Computed values

Ba2Au3GaAl4 in P-4m2 was studied in r2SCAN meta-GGA, where its states at the Fermi level per eV per atom of its element (Ba 5d) equals 0.71, its states at the Fermi level per eV per atom of its element (Au 5d) equals 0.093, its states at the Fermi level per eV per atom of its element (Ga 4s) equals 0.054, its states at the Fermi level per eV per atom of its element (Ga 4p) equals 0.32 and its states at the Fermi level per eV per atom of its element (Al 3p) equals 0.62.
Ca2PtSi2 in C2/m was studied in r2SCAN meta-GGA, where its interband ε2 (3 eV) equals 13 and its interband ε2 (5 eV) equals 6.1.
CaLaCuAu in F-43m was studied in r2SCAN meta-GGA, where its permittivity at 633 nm (ε1) equals -2.0 and its permittivity at 633 nm (ε2) equals 12.
Pd6Bi2Te in Immm was studied in HSE06 hybrid DFT, where its calculated band gap with spin-orbit coupling equals 0.00 eV.
CsAsH in C2/m was studied in r²SCAN+rVV10, where its energy above hull equals 7 meV/atom, its cohesive energy equals 2.49 eV/atom and its density equals 4.18 g/cm³.
Within r2SCAN meta-GGA, RaPd2S4 in P21/m is found to have an electron mass (at 4° from the normal to the bc plane) of 0.49 m_e, an electron mass (at 4° from c) of 1.7 m_e and an electron mass (along b) of 2.1 m_e.
Within r2SCAN meta-GGA, Fe2CuAl3 in P4/mmm is found to have a formation energy of -0.21 eV per atom.
Within r²SCAN+rVV10, Ba2RhZnN in P4/mmm is found to have a unscreened plasma energy of free electrons of 4.06 eV, a least unscreened plasma energy over polarisations of 3.88 eV, a lowest plasmon of 10.29 eV, a plasmonic quality −ε1/ε2 at 633 nm of 0.09, a sunlight absorbed by an opaque piece of 45 % and a daylight through a 10 nm film of 40 %.